Calculated properties

Q: What does r²SCAN on r²SCAN+rVV10 geometries give for intact adsorbed pyridine on bare amorphous Al2O3 (coverage 0.90 per nm²) (remark: one small patch, and a learned potential made the glass; a bond of the surface opens)?
A: The vacuum-level shift upon adsorption (vs. the adsorbate-free surface) is -1.71 eV.